DFT results

Task: estimate the MACE-MPA-0 (machine-learned potential) result for the (100) rutile chromium(IV) oxide surface (4.4 Å film).
Answer: surface energy σ 0.96 J/m2

Q: What does r2SCAN+rVV10 give for the (110) surface of RhNiAl2 [P4/mmm] (8.3 Å film) (remark: doubtful: it includes the strain energy of another functional's geometry)?
A: The surface energy σ is 2.05 J/m2.

Q: What does PW91 give for the (11-20) TiSiC2 surface [P6_3mc] (4.8 Å film) (remark: doubtful: it includes the strain energy of another functional's geometry)?
A: The surface energy σ is 2.21 J/m2.

Task: estimate the PBEsol result for the (100) ordered Zr0.5Ti0.5O2 surface [Pmn2_1] (3.9 Å film).
Answer: surface energy σ 0.44 J/m2

Q: What does WC give for the (110) rock-salt lead monotelluride surface (11.6 Å film) (remark: doubtful: it includes the strain energy of another functional's geometry)?
A: The surface energy σ is 0.44 J/m2.

Measurements on Fe (δ, Im-3m) find a mean surface energy of 2.08 J/m² (polycrystal).
Task: estimate the LDA result for the (001) elemental iron surface [Im-3m] (13.8 Å film).
Answer: surface energy σ 3.43 J/m2

In experiments on MgO (Fm-3m), the mean surface energy is 1 J/m² (298 K, in vacuum or inert gas).
Task: estimate the PBE result for the (10-10) surface of wurtzite MgO [P63mc] (14.3 Å film) (remark: doubtful: it includes the strain energy of another functional's geometry).
Answer: surface energy σ 1.43 J/m2

Q: What does LDA give for the (0001) ilmenite-type magnesium metastannate surface [R-3] (4.7 Å film)?
A: The surface energy σ is 1.17 J/m2.

Q: What does PBE give for the (110) ZrVC2 surface [P4/mmm] (8.9 Å film) (remark: doubtful: it includes the strain energy of another functional's geometry)?
A: The surface energy σ is 0.91 J/m2.

Task: estimate the PBE result for the (100) surface of RhAuPb4 [I422] (10.7 Å film).
Answer: surface energy σ 0.36 J/m2

Q: What does MACE-MPA-0 (machine-learned potential) give for the (11-20) surface of PdNiSi4 [R-3m] (5.9 Å film)?
A: The surface energy σ is 1.09 J/m2.

Measurements on GaP (zinc-blende, F-43m) find a surface energy of 1.9 J/m² ((110) face).
Q: What does r2SCAN give for the (10-10) wurtzite gallium monophosphide surface [P6_3mc] (10.1 Å film) (remark: doubtful: it includes the strain energy of another functional's geometry)?
A: The surface energy σ is 0.78 J/m2.

Q: What does LDA give for the (110) Heusler MnNi2Sb surface (6.3 Å film) (remark: doubtful: it includes the strain energy of another functional's geometry)?
A: The surface energy σ is 1.46 J/m2.

Task: estimate the EAM (force field) result for the (110) W2Mo surface [Cmme] (6.4 Å film).
Answer: surface energy σ 2.86 J/m2

Q: What does PBE give for the (010) Sc3CoC4 surface [Immm] (10.7 Å film) (remark: doubtful: it includes the strain energy of another functional's geometry)?
A: The surface energy σ is 2.26 J/m2.

Q: What does PBE give for the (11-20) ordered ZnSe0.5Te0.5 surface [P3m1] (8.4 Å film)?
A: The surface energy σ is 0.18 J/m2.

Q: What does PBE give for the (100) ordered W0.6Mo0.4 surface [C2/m] (10.6 Å film)?
A: The surface energy σ is 3.59 J/m2.

Q: What does PBE give for the (111) Al3Co surface [Pm-3m] (6.5 Å film) (remark: doubtful: it includes the strain energy of another functional's geometry)?
A: The surface energy σ is 0.77 J/m2.

Q: What does EAM (force field) give for the (11-20) hcp rhenium surface [P6_3/mmc] (9.7 Å film)?
A: The surface energy σ is 2.94 J/m2.

Task: estimate the PBEsol result for the (11-20) ZnAl3C3 surface [R3m] (6.8 Å film).
Answer: surface energy σ 1.92 J/m2

Q: What does PBEsol give for the (010) Bi3Sb surface [Cm] (6.8 Å film) (remark: doubtful: it includes the strain energy of another functional's geometry)?
A: The surface energy σ is 0.46 J/m2.

Q: What does PET-OMat-S (machine-learned potential) give for the (010) In3Ga3Sb2As4 surface [Cm] (12.8 Å film)?
A: The surface energy σ is 0.45 J/m2.

Q: What does PET-OMat-S (machine-learned potential) give for the (100) surface of Cu2Zn [I4/mmm] (6.6 Å film)?
A: The surface energy σ is 1.47 J/m2.

Measurements on Pt (Fm-3m) find a mean surface energy of 2.28 J/m² (polycrystal).
Q: What does EAM (force field) give for the (110) face-centered cubic platinum surface (12.5 Å film)?
A: The surface energy σ is 1.75 J/m2.